Computed values

crystal	system	method	remark	result
m-HfO₂ (space group P21/c) with substitutional La at 3.12% and Gd at 3.12% of cation sites plus charge-compensating vacancies at 1.56% of O sites	0 GPa, Hf₃₀LaGdO₆₃ quasirandom supercell, single configuration	r²SCAN+rVV10	-	effective coordination number of La 5.8; mean bond length of La 2.359 Å; effective coordination number of Hf 6.6; mean bond length of Hf 2.125 Å; effective coordination number of Gd 6.8; mean bond length of Gd 2.277 Å
antipolar orthorhombic (Pbca) ZrO2 with La on 12.5% of the cation sites and compensating vacancies on 3.12% of the O sites, with the dopants clustered on neighbouring sites	stress-free, Zr28La4O62 cell	r²SCAN+rVV10	-	effective coordination number of La 6.6; mean bond length of La 2.406 Å; effective coordination number of Zr 6.5; mean bond length of Zr 2.142 Å; effective coordination number of O 3.3; mean bond length of O 2.154 Å
polar orthorhombic (Pca21) ZrO2 with La on 3.12% of the cation sites and Ta on 3.12% of the cation sites	stress-free, one quasi-random Zr30LaTaO64 cell	r²SCAN+rVV10	-	effective coordination number of La 6.8; mean bond length of La 2.369 Å; effective coordination number of Zr 6.7; mean bond length of Zr 2.147 Å; effective coordination number of Ta 6.5; mean bond length of Ta 2.046 Å
t-Hf₀.₅Zr₀.₅O₂:La (P42/nmc) with 12.5% La on the cation sublattice and 3.12% charge-compensating V_O on the O sublattice	0% biaxial strain relative to the polar phase's (111) plane, lowest-energy orientation for this phase, one Hf₁₄Zr₁₄La₄O₆₂ SQS cell	r²SCAN+rVV10	the tetragonal cell is distorted, and is tetragonal only on average	effective coordination number of La 7.6; mean bond length of La 2.445 Å; effective coordination number of Hf 6.7; mean bond length of Hf 2.140 Å; effective coordination number of Zr 6.6; mean bond length of Zr 2.150 Å
monoclinic ZrO₂, space group P21/c, with La on 6.25% and Nb on 6.25% of cation sites	+2% biaxial strain relative to the polar phase's (001) plane, lowest-energy orientation for this phase, one Zr₂₈La₂Nb₂O₆₄ SQS cell	r²SCAN+rVV10	-	effective coordination number of La 6.7; mean bond length of La 2.359 Å; effective coordination number of Zr 6.6; mean bond length of Zr 2.141 Å; effective coordination number of Nb 6.0; mean bond length of Nb 2.028 Å
t-HfO₂:La (P42/nmc) with 18.8% La on the cation sublattice and 4.69% charge-compensating V_O on the O sublattice	0 GPa, Hf₂₆La₆O₆₁ quasirandom supercell, single configuration	r²SCAN+rVV10	the tetragonal cell is distorted, and is tetragonal only on average	effective coordination number of La 7.5; mean bond length of La 2.446 Å; effective coordination number of Hf 6.5; mean bond length of Hf 2.132 Å; effective coordination number of O 3.3; mean bond length of O 2.159 Å
monoclinic (P21/c) ZrO2 with La on 6.25% of the cation sites and compensating vacancies on 1.56% of the O sites	clamped to the polar phase's (001) plane at -2% biaxial strain, in its own lowest orientation, one quasi-random Zr30La2O63 cell	r²SCAN+rVV10	-	effective coordination number of La 6.0; mean bond length of La 2.350 Å; effective coordination number of Zr 6.5; mean bond length of Zr 2.125 Å; effective coordination number of O 3.3; mean bond length of O 2.129 Å
La,Ta-codoped polar orthorhombic ZrO₂ (Pca2₁) with 6.25% La and 6.25% Ta on the cation sites	0 GPa, Zr₂₈La₂Ta₂O₆₄ quasirandom supercell, single configuration	r²SCAN+rVV10	-	effective coordination number of La 6.8; mean bond length of La 2.374 Å; effective coordination number of Zr 6.7; mean bond length of Zr 2.148 Å; effective coordination number of Ta 6.4; mean bond length of Ta 2.043 Å
antipolar orthorhombic (Pbca) Hf0.5Zr0.5O2 with La on 3.12% of the cation sites, Sc on 3.12% of the cation sites and compensating vacancies on 1.56% of the O sites	stress-free, one quasi-random Hf15Zr15LaScO63 cell	r²SCAN+rVV10	-	effective coordination number of La 6.3; mean bond length of La 2.401 Å; effective coordination number of Hf 6.7; mean bond length of Hf 2.128 Å; effective coordination number of Zr 6.7; mean bond length of Zr 2.148 Å
polar Pca2₁ HfO₂ containing La on 6.25% of cation sites together with compensating O-site vacancies on 1.56% of O sites	(111) growth plane, 0% biaxial strain, disorder represented by a single quasi-random Hf₃₀La₂O₆₃ supercell	r²SCAN+rVV10	-	effective coordination number of La 6.5; mean bond length of La 2.389 Å; effective coordination number of Hf 6.6; mean bond length of Hf 2.130 Å; effective coordination number of O 3.3; mean bond length of O 2.135 Å
La,Ta-codoped polar orthorhombic Hf₀.₅Zr₀.₅O₂ (Pca2₁) with 12.5% La and 12.5% Ta on the cation sites	0 GPa, Hf₁₂Zr₁₂La₄Ta₄O₆₄ quasirandom supercell, single configuration	r²SCAN+rVV10	the polar phase is strongly distorted	effective coordination number of La 7.1; mean bond length of La 2.394 Å; effective coordination number of Hf 6.3; mean bond length of Hf 2.127 Å; effective coordination number of Zr 6.3; mean bond length of Zr 2.140 Å
La-doped m-Hf₀.₅Zr₀.₅O₂ (P21/c), 6.25 cat% La, with 1.56% compensating O vacancies	0% biaxial strain relative to the polar phase's (111) plane, lowest-energy orientation for this phase, one Hf₁₅Zr₁₅La₂O₆₃ SQS cell	r²SCAN+rVV10	the monoclinic phase is strongly distorted	effective coordination number of La 6.1; mean bond length of La 2.366 Å; effective coordination number of Hf 6.6; mean bond length of Hf 2.115 Å; effective coordination number of Zr 6.5; mean bond length of Zr 2.127 Å
HfO₂ in the tetragonal P42/nmc structure with La replacing 3.12% of the cations and F replacing 1.56% of the anions	0 GPa, Hf₃₁LaO₆₃F quasirandom supercell, single configuration	r²SCAN+rVV10	-	effective coordination number of La 7.7; mean bond length of La 2.407 Å; effective coordination number of Hf 6.5; mean bond length of Hf 2.133 Å; effective coordination number of O 3.3; mean bond length of O 2.138 Å
t-ZrO₂ (space group P42/nmc) co-doped with 6.25% La and 3.12% Ge on cation sites plus 1.56% compensating V_O per O site	0 GPa, Zr₂₉La₂GeO₆₃ quasirandom supercell, single configuration	r²SCAN+rVV10	-	effective coordination number of La 7.8; mean bond length of La 2.430 Å; effective coordination number of Zr 6.6; mean bond length of Zr 2.150 Å; effective coordination number of Ge 4.0; mean bond length of Ge 1.785 Å
m-HfO₂ (space group P21/c) with substitutional La at 12.5% and Ge at 6.25% of cation sites plus charge-compensating vacancies at 3.12% of O sites	0 GPa, Hf₂₆La₄Ge₂O₆₂ quasirandom supercell, single configuration	r²SCAN+rVV10	the monoclinic phase is strongly distorted	effective coordination number of La 6.4; mean bond length of La 2.389 Å; effective coordination number of Hf 6.4; mean bond length of Hf 2.119 Å; effective coordination number of Ge 5.3; mean bond length of Ge 1.902 Å
La-doped m-Hf₀.₅Zr₀.₅O₂ (P21/c), 18.8 cat% La, with 4.69% compensating O vacancies	0 GPa, Hf₁₃Zr₁₃La₆O₆₁ quasirandom supercell, single configuration	r²SCAN+rVV10	-	effective coordination number of La 6.8; mean bond length of La 2.417 Å; effective coordination number of Hf 6.4; mean bond length of Hf 2.125 Å; effective coordination number of Zr 6.2; mean bond length of Zr 2.127 Å
La,Nb-codoped polar orthorhombic HfO₂ (Pca2₁) with 6.25% La and 6.25% Nb on the cation sites	(001) growth plane, -2% biaxial strain, disorder represented by a single quasi-random Hf₂₈La₂Nb₂O₆₄ supercell	r²SCAN+rVV10	-	effective coordination number of La 6.8; mean bond length of La 2.347 Å; effective coordination number of Hf 6.7; mean bond length of Hf 2.118 Å; effective coordination number of Nb 6.5; mean bond length of Nb 2.035 Å
lanthanum- and gallium-doped Pca2_1 ZrO₂ with the two dopants on 3.12% and 3.12% of the cation sites respectively and 1.56% of the O sites vacant for charge compensation	0 GPa, Zr₃₀LaGaO₆₃ quasirandom supercell, single configuration	r²SCAN+rVV10	-	effective coordination number of La 6.4; mean bond length of La 2.414 Å; effective coordination number of Zr 6.7; mean bond length of Zr 2.143 Å; effective coordination number of Ga 4.8; mean bond length of Ga 1.968 Å
polar orthorhombic (Pca21) Hf₀.₅Zr₀.₅O₂ with La on 12.5% of the cation sites and F on 6.25% of the anion sites	0 GPa, Hf₁₄Zr₁₄La₄O₆₀F₄ quasirandom supercell, single configuration	r²SCAN+rVV10	-	effective coordination number of La 7.1; mean bond length of La 2.403 Å; effective coordination number of Hf 6.6; mean bond length of Hf 2.133 Å; effective coordination number of Zr 6.6; mean bond length of Zr 2.145 Å
polar orthorhombic (Pca21) ZrO2 with La on 3.12% of the cation sites, Al on 3.12% of the cation sites and compensating vacancies on 1.56% of the O sites	stress-free, one quasi-random Zr30LaAlO63 cell	r²SCAN+rVV10	-	effective coordination number of La 6.3; mean bond length of La 2.414 Å; effective coordination number of Zr 6.7; mean bond length of Zr 2.143 Å; effective coordination number of Al 4.7; mean bond length of Al 1.902 Å
perovskite SrTiO3 with 1 La for Sr and 1 Al for Ti in 4 formula units	lowest arrangement found, (001) film at +2% biaxial strain, space group P1	r²SCAN+rVV10	not checked against measurements; for one orientation of the dopants	effective coordination number of La 10.8; largest displacement of La from its ideal site 0.11 Å; mean bond length of Ti 1.955 Å; shortest bond of Ti 1.898 Å; effective coordination number of Ti 5.9; largest displacement of Ti from its ideal site 0.08 Å
lanthanum- and gadolinium-doped Pca2_1 HfO₂ with the two dopants on 6.25% and 6.25% of the cation sites respectively and 3.12% of the O sites vacant for charge compensation	0 GPa, Hf₂₈La₂Gd₂O₆₂ quasirandom supercell, single configuration	r²SCAN+rVV10	-	effective coordination number of La 6.8; mean bond length of La 2.408 Å; effective coordination number of Hf 6.5; mean bond length of Hf 2.126 Å; effective coordination number of Gd 7.0; mean bond length of Gd 2.321 Å
t-HfO₂ (space group P42/nmc) co-doped with 6.25% La and 6.25% Sc on cation sites plus 3.12% compensating V_O per O site	0 GPa, Hf₂₈La₂Sc₂O₆₂ quasirandom supercell, single configuration	r²SCAN+rVV10	the tetragonal cell is distorted, and is tetragonal only on average	effective coordination number of La 7.2; mean bond length of La 2.450 Å; effective coordination number of Hf 6.7; mean bond length of Hf 2.136 Å; effective coordination number of Sc 6.3; mean bond length of Sc 2.133 Å
polar Pca2₁ ZrO₂ containing La on 12.5% of cation sites together with compensating O-site vacancies on 3.12% of O sites	0 GPa, Zr₂₈La₄O₆₂ quasirandom supercell, single configuration	r²SCAN+rVV10	the polar phase is strongly distorted	effective coordination number of La 7.3; mean bond length of La 2.429 Å; effective coordination number of Zr 6.5; mean bond length of Zr 2.145 Å; effective coordination number of O 3.3; mean bond length of O 2.161 Å